Computed values

At the DFT (PBEsol) level, HfIn7Bi8 (C2) (far pair) shows an electronic DOS in a window of about ±0.4 eV centered on the Fermi energy of 0.491 states/eV per atom. At the hybrid DFT (HSE06) level, Cd substituting for Zn in TiZnIn2 (P4/mmm) (1 in 8) shows an electronic DOS in a window of about ±0.4 eV centered on the Fermi energy of 0.289 states/eV per atom. According to PET-OMat-S (machine-learned potential), a neutral Mg vacancy in MgZn2S2Se (Cm) (36-atom cell, from the pure elements) has an E_form of 5.02 eV. At the DFT (PBEsol) level, ZrSe (No. 63) shows a mass density of 7.333 g/cm³, a ⟨d_NN⟩ of 2.724 Å, a lattice parameter a of 3.474 Å, a unit-cell parameter b of 6.018 Å, a c of 7.372 Å and an average nearest-neighbor distance around Se (CN = 6) of 2.724 Å. At the r²SCAN+D3(BJ) level, a neutral vacant hafnium site (Va_Hf) in HfTaSSe3 (No. 156) (24-atom supercell, referenced to the pure elements) shows an E_form of 7.30 eV. Experiment gives unstrained BaS (NaCl type, Fm-3m) a band gap of 3.81 eV (single crystal, 2 K, indirect, X conduction band to Gamma valence band). According to evGW0@r²SCAN, BaS (No. 166) ((111) biaxial strain, ε_∥ = +0.8%) has a calculated maximum bandgap in the neighbourhood of the Fermi energy of 3.407 eV and a calculated highest occupied to lowest unoccupied eigenvalue gap of 3.407 eV. At the DFT (LDA) level, silver substituting for zirconium (Ag_Zr) in ZrS3 (No. 11) (sublattice concentration 1/8) (remark: doubtful: the moment doesn't fit the electron count, so bands are partly filled on this k-mesh) shows a net spin magnetization integrated over the cell of 0.784 Bohr magnetons and a largest on-site spin moment of 0.156 Bohr magnetons. At the HSEsol level, nickel substituting for chromium (Ni_Cr) in WMoCrC3 (No. 174) (sublattice concentration 1/6) shows an electronic DOS in a window of about ±0.4 eV centered on the Fermi energy of 0.225 states/eV per atom. At the HSE06+D3(BJ) level, a neutral Te vacancy in TeAsI (P21/m) (24-atom cell, from the pure elements) (remark: doubtful: it includes the strain energy of another functional's geometry) shows an E_form of 1.57 eV. According to hybrid DFT (HSE06), hafnium substituting for ruthenium (Hf_Ru) in Ru2B3 (No. 194) (sublattice concentration 1/16) has a substitutional energy of 1.43 eV. According to DFT (LDA), a (100) film of TaSiP (about 8 Å thick (on the ordered crystal's own axes), with W for the outermost Ta) has a workfunction of 5.00 eV. At the HSE12 level, Cs2BaCd2Te4 (010) (No. 12) (film 4.7 angstroms in thickness) shows a calculated E_g^dir of 2.945 eV.